DFT results

We ran PBE0-D3(BJ)/SMD//B3LYP-D4 with no outer waters on the aqueous conversion of [La(H2PO4)(H2O)8]²⁺ (tricapped trigonal prismatic, singlet, ligand bound by 1 phosphoryl O, protonated at phosphoryl O ×2) to [La(H2PO4)(H2O)7]²⁺ (square antiprismatic, singlet, ligand bound by 1 phosphoryl O, protonated at phosphoryl O ×2) (balanced by liquid water; ligand, in any protonation state: phosphate) (remark: not checked against measurements) and found that its standard ΔG at 25 °C is -5.3 kJ/mol.
When the aqueous conversion of [Hf(NH3)(OH)4(H2O)] (distorted octahedral, singlet) to [Hf(NH3)(OH)4] (trigonal bipyramidal, singlet) (balanced by liquid water) is calculated with r2SCAN-D4/SMD//B3LYP-D4 with no outer waters (remark: not checked against measurements), the standard ΔG at 25 °C is 11.9 kJ/mol.
We ran ωB97M-V/SMD//B3LYP-D4 with no outer waters on the aqueous conversion of [B(C3H3O4)(OH)2(H2O)] (tetrahedral, singlet, ligand bound by 1 carboxyl O, protonated at carboxyl O) to [B(C3H2O4)(OH)] (trigonal planar, singlet, ligand bound by 2 carboxyl O) (balanced by liquid water; ligand, in any protonation state: malonate) (remark: not checked against measurements) and found that its standard ΔG at 25 °C is -11.1 kJ/mol.
When the aqueous conversion of [Cu(C3H4N2)(OH)(H2O)3]⁺ (square pyramidal, doublet, ligand bound by 1 ring N, protonated at ring N) to [Cu(C3H4N2)(OH)(H2O)2]⁺ (square planar, doublet, ligand bound by 1 ring N, protonated at ring N) (balanced by liquid water; ligand, in any protonation state: imidazole) is calculated with r2SCAN-D4/SMD//B3LYP-D4 with no outer waters (remark: not checked against measurements), the standard ΔG at 25 °C is 2.4 kJ/mol.
We ran PBE0-D3(BJ)/SMD//B3LYP-D4 with no outer waters on the aqueous conversion of [Ni(NH3)2(OH)(H2O)3]⁺ (octahedral, triplet) to [Ni(NH3)2(OH)(H2O)2]⁺ (square pyramidal, triplet) (balanced by liquid water) (remark: not checked against measurements) and found that its standard ΔG at 25 °C is 3.9 kJ/mol.
We ran r2SCAN-D4/SMD//B3LYP-D4 with no outer waters on the aqueous conversion of [Si(C2H3NO2)(OH)3]⁻ (trigonal bipyramidal, singlet, ligand bound by 1 O on N and 1 carbonyl O) to [Si(C2H4NO2)(OH)4]⁻ (trigonal bipyramidal, singlet, ligand bound by 1 O on N, protonated at amide N) (balanced by liquid water; ligand, in any protonation state: acetohydroxamate) (remark: not checked against measurements) and found that its standard ΔG at 25 °C is 15.2 kJ/mol.
We ran PBE0-D3(BJ)/SMD//B3LYP-D4 with no outer waters on the aqueous conversion of [Sc(NH2OH)(H2O)6]³⁺ (capped octahedral, singlet, ligand bound by 1 O on N, protonated at amine N) to [Sc(NH2OH)(H2O)5]³⁺ (octahedral, singlet, ligand bound by 1 O on N, protonated at amine N) (balanced by liquid water; ligand, in any protonation state: hydroxylamine) (remark: not checked against measurements) and found that its standard ΔG at 25 °C is -5.1 kJ/mol.
When the aqueous conversion of [MoO2(C2O4)(H2O)2] (distorted octahedral, singlet, ligand bound by 2 carboxyl O) to [MoO2(C2HO4)(OH)(H2O)2] (octahedral, singlet, ligand bound by 1 carboxyl O, protonated at carboxyl O) (balanced by liquid water; ligand, in any protonation state: oxalate) is calculated with ωB97M-V/SMD//B3LYP-D4 with no outer waters (remark: not checked against measurements), the standard ΔG at 25 °C is 12.6 kJ/mol.